| formula | space group | system | experiment | method | remark | work function [eV] |
|---|---|---|---|---|---|---|
| NiAs₂ (nickel arsenide) | - | (001)-oriented film, approximately 9 Å thick, with Co on the outermost Ni sites | - | DFT (PBE) | - | 4.5 |
| cubic ZrN (001) surface | - | t_film = 6.8 Å | ZrN (Fm-3m): work function 3.9 eV | DFT (PBEsol) | doubtful | 2.3 |
| VNbC2 | P-6m2 | (11-20) surface, 6.1 Å film | - | DFT (r2SCAN) | - | 3.8 |
| CrB-type CaSi (001) surface | Cmcm | t_film = 11.7 Å | - | DFT (PBE) | - | 3.3 |
| CaCo₂As₂ (calcium cobalt arsenide) | - | (101)-oriented film, ~11 Å thick, indexed on the ordered crystal's axes, outermost As replaced by Sb | - | DFT (PBEsol) | - | 4.5 |
| rock-salt LaSe (001) surface | Fm3̄m | t_film = 18.3 Å | - | BLYP | - | 1.9 |
| Pd-Zn-Al compound PdZnAl | F4̄3m | (110)-oriented surface, t_film = 4.1 Å | - | DFT (PBE) | - | 4.3 |
| L21 NbRu₂Al (110) surface | - | t_film = 4.3 Å | - | optB88-vdW | - | 4.9 |
| C54 TiSi2 | Fddd | (001) surface, 10.6 Å film | TiSi2 (Fddd): work function 4.1 eV | DFT-LDA | - | 4.0 |
| HfZr | P-6m2 | (11-20) surface, 9.7 Å film | - | DFT (PBE) | - | 3.1 |
| V₂RuCoGe₂ (vanadium ruthenium cobalt germanide) | Pmn2₁ | (100)-oriented surface, t_film = 7.6 Å | - | DFT (r2SCAN) | - | 4.7 |
| Cu-Pt compound CuPt | P4/mmm | (110)-oriented surface, t_film = 5.9 Å | - | DFT-LDA | - | 5.6 |
| C14 Laves phase TaCo₂ (101̄0) surface | - | t_film = 12.2 Å | - | DFT (r2SCAN) | - | 4.3 |
| Hf₂TaS₂Se₄ | Cm | nanosheet, 2-layer-thick film | - | DFT-LDA | - | 5.4 |
| WMoSi₄ (tungsten molybdenum silicide) | Cmmm | (100)-oriented surface, t_film = 6.7 Å | - | DFT (r2SCAN) | - | 4.2 |
| Au-Cu-Sn compound AuCuSn₈ | C222 | (010)-oriented surface, t_film = 17.4 Å | - | DFT (r2SCAN) | - | 4.1 |
| YSc | P-6m2 | (11-20) surface, 3.4 Å film | - | DFT (PBE) | - | 1.9 |
| FeNiB₂ (iron nickel boride) | Pmc2₁ | (010)-oriented surface, t_film = 11.8 Å | - | DFT (PBE) | doubtful | 5.1 |
| NbAl | Cmmm | (010) surface, 6.4 Å film | - | DFT (PBEsol) | - | 4.2 |
| Hf₂NbN₃ (hafnium niobium nitride) | Cmcm | (001)-oriented surface, t_film = 6.7 Å | - | r²SCAN+rVV10 | - | 2.4 |
| hexagonal FeGe | P6/mmm | (10-10) surface, 10.0 Å film | - | DFT (PBE) | - | 4.4 |
| Nb₂CN (100) surface | Imm2 | t_film = 4.5 Å | - | DFT (PBE) | - | 3.9 |
| MnP-type ZrTe (100) surface | - | t_film = 11.1 Å | - | optB88-vdW | - | 4.6 |
| delta-Pd₂Al₃ (0001) surface | - | t_film = 20.9 Å | - | DFT (r2SCAN) | - | 4.3 |
| GeO₂ | - | (001)-oriented film, approximately 9 Å thick, with Te on the outermost O sites | - | optB88-vdW | - | 5.8 |
| MoSi2-type Au₂Al (001) surface | - | t_film = 13.1 Å | - | vdW-DF-cx | - | 4.4 |
| W-Mo compound W₄Mo | Fmmm | (010)-oriented surface, t_film = 8.9 Å | - | DFT (PBEsol) | - | 4.9 |
| millerite (NiS) | - | (112̄0)-oriented surface, t_film = 4.7 Å | - | DFT (r2SCAN) | - | 5.2 |
| HfNbO₄ (hafnium niobium oxide) | P4/mmm | (101)-oriented surface, t_film = 5.8 Å | - | DFT (PBE) | - | 3.7 |
| eta-AuSn₄ (001) surface | Ccce | t_film = 9.8 Å | - | DFT (PBEsol) | - | 4.4 |
| Mn-Co-Ni compound Mn₂CoNi | P4/mmm | (110)-oriented surface, t_film = 8.1 Å | - | DFT (PBEsol) | - | 4.8 |
| Zr₂Ti₃N₅ (zirconium titanium nitride) | C2/m | (001)-oriented surface, t_film = 4.9 Å | - | DFT (PBE) | - | 2.2 |